DFT results

Ti₆Hf₂ScN₁₁ (C2/m) by DFT (r2SCAN) → cell volume per atom 10.3 Å³/atom
ZrGe₇O₁₆ (P2) by hybrid DFT (HSE06) → cell volume per atom 16.9 Å³/atom
Zn₃Ni₈GeSi₁₂ (F-43m) by DFT (r2SCAN) → cell volume per atom 13.3 Å³/atom
Al₃BC₃ (P-3c1) by DFT (r2SCAN) → cell volume per atom 11.3 Å³/atom